Formula & Symmetry & Case & observed & Functional & Result \\
\hline
Rb₂SCl₄ & I4/mmm & - & - & r²SCAN+rVV10 & net magnetization 0.00 Bohr magnetons per atom \\
IrO₇N₂ & P2₁/m & - & - & r²SCAN+rVV10 & ΔH_f -0.34 eV per atom \\
Cu₃AsTe₄ (2 2 1) & P4̄3m & - & - & r²SCAN+rVV10 & γ_surf 0.46 J m⁻² \\
MnMo₂Y & P1̄ & - & - & r2SCAN & ΔH_f 0.10 eV per atom \\
Ti₂CoTe₅ & C2/m & - & - & r²SCAN+rVV10 & volumetric mass density 6.40 g cm⁻³; energy relative to competing phases 19 meV per atom; cohesive energy E_c 4.06 eV per atom; total density of states (TDOS) at E_F 0.23 per eV per atom \\
InPd₃As₃ & Pca2₁ & - & - & r²SCAN+rVV10 & volumetric mass density 8.80 g cm⁻³; energy relative to competing phases 80 meV per atom; cohesive energy E_c 3.96 eV per atom; total density of states (TDOS) at E_F 0.30 per eV per atom \\
CaSeO₄ & Pbcn & - & CaSeO4 (phase not stated): formation enthalpy -265.25 kcal/mol (298 K) & r2SCAN & ΔH_f -1.63 eV per atom \\
Pt₃NiCoMo₂ & C2/m & spin-restricted & - & r2SCAN & volumetric mass density 15.33 g cm⁻³; cohesive energy E_c 5.54 eV per atom; total density of states (TDOS) at E_F 0.954 per eV per atom \\
Sc₂BeSiN₄ & P2₁ & - & - & HSE06 & calculated band-gap energy 2.74 eV \\
Ta3Ge & P42/n & (110) surface & - & r2SCAN & work function Φ 3.74 eV \\
VAl₂O₄ & P4₁22 & - & - & r²SCAN+U & rigidity modulus 112 GPa; Young's modulus E 287 GPa \\
CaNaSb & Pnma & - & - & r2SCAN & compression modulus 23 GPa \\